{"compound": "SiO₂(101) (α-cristobalite, 4.9 single silanols/nm²)", "system": "band of the Hf-O stretch of O bonded to Hf and La (mixed with the Si-O stretch of OH bonded to Hf and Si; one mode per cell) at the reacting site after the step La-O-H* + HfCl4 → La-O-HfCl3* + HCl (earlier: LaCp3 binds at O-H and loses Cp as CpH, then H2O replaces the grafted group's Cp with OH, releasing CpH (twice)), supercell cross-section 1.6 nm²", "method": "r²SCAN+rVV10", "remark": "not checked against measurements; the product may have lower forms", "IR band intensity per simulation cell (electric field along the surface normal) [km/mol]": 0.4}